Computed values

Task: estimate the r2SCAN on HSE06 geometries result for a fluorine–nitrogen defect pair (FO–NO) in anatase (TiO₂) (charge +1, spin 1/2, about Cs symmetry, nucleus: O with 3 Ti at 1.91 to 2.00 Å, 2.79 Å from the atom with the most spin, mean of 2 alike) (remark: this charge is never the stable one; in a test radical the isotropic part was over 25% off the all-electron value).
Answer: ¹⁷O hyperfine coupling (Axx + Ayy + Azz)/3 -11.3 MHz and anisotropic part b of the ¹⁷O hyperfine interaction (A∥ = a_iso + 2b) -5.79 MHz

Task: estimate the hybrid DFT (HSE06) result for a sulfur–zirconium defect pair (SO–ZrSi) in alpha-quartz SiO₂ (space group P3₂21) (minimum-energy configuration at every charge state) (remark: not checked against measurements).
Answer: donor level (+1/0) above Ev 2.12 eV, rate of change with pressure of ET − EV for the (+1/0) level 136 meV/GPa and pressure coefficient of EC − ε(+1/0) -30 meV/GPa

Q: What does DFT (PBEsol) give for wurtzite AlN with Ca on 8.33% of the cation sites and Ti on 8.33% of the cation sites ((0001) film at -3% biaxial strain, one quasi-random Al40Ca4Ti4N48 cell) (remark: the same calculation in HSE06 missed its lab check)?
A: The calculated band gap (counting any defect levels) is 1.7 eV.

Q: What does r2SCAN with a full core hole give for an O atom (neighbours Ga at 1.88 Å (which has 5 O), In at 2.03 Å (4 O), In at 2.28 Å (6 O), In at 2.31 Å (6 O); 3.87 Å from the defect) at an O vacancy (charge +2; the missing O was bonded to 2 In and 1 Ga; nearest metals Ga at 2.0 Å, In at 2.0 Å, In at 2.5 Å, In at 3.4 Å and In at 3.4 Å) in amorphous oxide of In and Ga in the atomic ratio 2:1 (remark: such values missed their lab check; a learned potential made the glass)?
A: The O K-edge onset energy relative to that of the same atom in the defect-free cell is -0.41 eV and the O K-edge absorption centroid shift relative to the same atom without the defect is -0.13 eV.

Q: What does DFT (r2SCAN) give for an O atom (bonded to 2 In and 2 Zn; 3.16 Å from the defect) at interstitial H (charge -1; as H on metal; nearest metals Zn at 1.7 Å, In at 1.9 Å, In at 2.7 Å, In at 3.1 Å and In at 3.2 Å) in amorphous oxide of In and Zn in the atomic ratio 2:1 (remark: not checked against measurements; a learned potential made the glass; usually not the lowest form at this charge; without the cell's charged background, about 0.2 eV higher per unit of positive charge; with the core hole its sign may differ)?
A: The initial-state O 1s core-level shift (CLS) from the mean O binding energy in the defect-free film is -0.16 eV and the initial-state oxygen 1s core-electron binding energy minus that of the same atom without the defect is -0.30 eV.

Task: estimate the r2SCAN+rVV10 result for a Zr atom (bonded to 4 N, and to 2 O of the surface) of intact adsorbed Zr(NEtMe)4 on hydroxylated (-111) surface of monoclinic ZrO₂ with 4.5 bridging OH groups per nm² (coverage = 0.75/nm2) (remark: a bond of the surface opens).
Answer: length of the shortest zirconium–nitrogen bond 2.09 Å, longest Zr–N bond length 2.44 Å, minimum adsorbate–substrate bond length d(Zr–O) 2.19 Å, largest Zr(adsorbate)–O(surface) bond distance 2.28 Å and height z (z = 0 at the top heavy atom of the adsorbate-free surface) 1.4 Å

Q: What does DFT (r2SCAN) give for substitutional Nb on the Zr site in amorphous Ru₅₀Zr₅₀ (mean across local environments, one per site) (remark: this method missed its lab check; a learned potential made the glass; only 1 site gave a value; sites were chosen for an easy hop of the host's atom)?
A: The vacancy-assisted diffusion activation energy measured from the Zr self-diffusion value (difference of migration barriers, less the binding to the vacancy) is 0.34 eV.

Task: estimate the r2SCAN+rVV10 result for the reaction SiH3(NiPr2) → SiH3* + NiPr2* (dissociative adsorption) on bare GaN(10-10) (0.99 nm² supercell).
Answer: zero-point energy correction to the adsorption energy before reaction 0.01 eV

Q: What does DFT (r2SCAN) give for a Zn atom (bonded to 4 O; 2.50 Å from the defect) at interstitial H (charge -1; as a hydroxyl; nearest metals Ga at 2.4 Å, Zn at 2.5 Å, Zn at 2.5 Å, Zn at 2.7 Å and Zn at 2.7 Å) in amorphous oxide of Ga and Zn in the atomic ratio 1:2 (remark: not checked against measurements; a learned potential made the glass; metals trap two of the electrons, and in HSE06 such forms are almost never as stable as charge +1; includes a lasting rearrangement of the glass; without the cell's charged background, about 0.2 eV higher per unit of positive charge; with the core hole its sign may differ)?
A: The initial-state Zn 1s core-level shift (CLS) from the mean Zn binding energy in the defect-free film is 0.45 eV and the initial-state zinc 1s core-electron binding energy minus that of the same atom without the defect is 0.51 eV.

Q: What does hybrid DFT (HSE06) give for an O dangling bond (backed by one Si) with added H near the interface of SiO2 on Si(001) under 1.5% biaxial compression (distance from interface 1 into the amorphous SiO₂: 5.4 Å) (remark: one site in one model; a lower structure may be missing; this method missed its lab check)?
A: The energy released on binding a free H atom, with the defect in charge state 0 both before and after is 5.46 eV.

Task: estimate the HSE06 ΔSCF on r2SCAN geometries result for a metal with a share of the trapped electrons at an O vacancy holding one H (charge -1; with two electrons trapped on metals) in amorphous InGaZnO4 of low density (4.75 g/cm³) (remark: not checked against measurements; a learned potential made the glass; most sites may ionize in a larger cell; some sites aren't minima in HSE06; some sites include a lasting rearrangement of the glass; most sites are probably less stable than at charge +1).
Answer: In 3d binding energy shift scatter (1σ, 30 sites where the selected atom is In) 0.46 eV

Task: estimate the hybrid DFT (HSE06) result for a magnesium–magnesium defect pair (MgB–MgB) in BN (space group F-43m) (charge 0, spin 1, about C2v symmetry, nucleus: N with 3 B at 1.50 to 1.51 Å and 1 Mg at 1.81 Å, 3.05 Å from the atom with the most spin, mean of 4 alike) (remark: probably depends on the cell's size).
Answer: isotropic part of the nitrogen-14 hyperfine tensor 1.76 MHz, dipolar hyperfine coupling T of ¹⁴N (A∥ = A_iso + 2T) 2.27 MHz, CQ(¹⁴N) -2.53 MHz, η 0.02, spin density integrated over the atom's Voronoi cell 0.081 electrons and local s-channel spin population (PAW-sphere projection) 0.003 electrons

Q: What does rev-vdW-DF2 give for RhCl(PF₃)₂* → Rh(PF₃)₂* + Cl* on Rh(111) already carrying 6.4 × 10¹⁴ CH₃/cm² (surface cell area 1.57 nm²) (remark: this method missed its lab check on clean surfaces' barriers; the saddle has no imaginary mode on a rigid slab; any barrier to entering the layer is left out)?
A: The energy of the activated complex relative to the reactant in the gas phase is -2.49 eV.

Task: estimate the HSE06 on r2SCAN+rVV10 geometries result for wurtzite Zn0.67Mg0.33O with Se on 8.33% of the anion sites (stress-free, one quasi-random Zn32Mg16O44Se4 cell, uniform polarization reversal through the layered hexagonal structure).
Answer: calculated band gap (at the transition state) 2.7 eV

Q: What does PBEsol on rescaled r2SCAN geometries give for Ar bound to the Rh vacancy in RhSi (space group Pnma) (Ar coordinated by 3 Rh and 5 Si, host Si displaced from the lattice sites) (remark: not checked against measurements; the small cell strains the interstitial, raising its energy)?
A: The ZPE-uncorrected E_bind(Ar_i–vacancy) with attraction taken as positive is 3.60 eV and the Ar–vacancy binding energy (relative to interstitial Ar, positive for attraction, with r2SCAN ZPE correction) is 3.61 eV.

Q: What does r2SCAN with a full core hole give for an O atom (neighbours Ga at 1.80 Å (which has 4 O), In at 2.03 Å (5 O)) in amorphous In-Ga-Zn oxide (In:Ga:Zn = 1:4:1) (defect-free, quenched sample 2, 1 eV broadening, energy scale calibrated to ZnO's measured peak) (remark: not checked against measurements; a learned potential made the glass)?
A: The O K-edge σ_abs at peak 1 of 3 is 0.96 Mb, the X-ray absorption cross-section σ at the 2nd of 3 O K-edge peaks is 0.74 Mb and the σ_abs at the 3rd of 3 O K-edge peaks is 0.61 Mb.